DFT results

- ordered Hf₀.₅Zr₀.₅O₂ (No. 65), Li at the Zr position: DD-RSH-CAM (3+/2+) level relative to the valence band maximum 0.79 eV, (3+/2+) level's depth below the conduction band minimum 5.73 eV, (2+/+) level relative to the valence band maximum 1.80 eV, (2+/+) level's depth below the conduction band minimum 4.73 eV, (+/3-) level relative to the valence band maximum 2.03 eV, (+/3-) level's depth below the conduction band minimum 4.50 eV
- alpha-quartz silica, Al at the Si position neighboring Ga at the Si position, charge-state-specific ground-state geometry: DD-r2SCAN (remark: the pair may not be bound; not checked against measurements) (-/2-) level relative to the valence band maximum 5.30 eV, dε(-1/-2)/dP, referenced to the VBM -17 meV/GPa, pressure dependence of the (-1/-2) level depth below EC, d(EC − ET)/dP 146 meV/GPa